corundum-type V2O3 (space group R-3c), (0001) surface, 9.6 Å film by PBE → avg. NN distance r$_{NN}$ 1.901 Å, vertical distance between the film's topmost and bottommost nuclei 8.356 Å, shortest nearest-neighbor distance 1.787 Å